Calculated properties

[DFT-r2SCAN] tetragonal Np2Rh2Sn (space group P4/mbm), +1% uniaxial strain along [001]: total magnetic moment per atom = 1.44 Bohr magnetons per atom
[DFT (LDA)] hexagonal NbSi2, -1.5% biaxial strain in the (10-10) plane: density of states within about 0.2 eV of the Fermi energy = 0.361 states/eV per atom